{"compound": "HgS8Zn7", "space_group": "#156", "method": "DFT-PBEsol", "V/N [Å^3/atom]": 19.9}
{"compound": "KAgNaIrH6", "space_group": "F-43m", "method": "r²SCAN+D3(BJ)", "V/N [Å^3/atom]": 10.8}
{"compound": "Ga3Mg", "space_group": "#123", "method": "DFT-r2SCAN", "V/N [Å^3/atom]": 17.7}
{"compound": "chalcopyrite BeSiAs2", "space_group": "I-42d", "method": "DFT-r2SCAN", "V/N [Å^3/atom]": 19.0}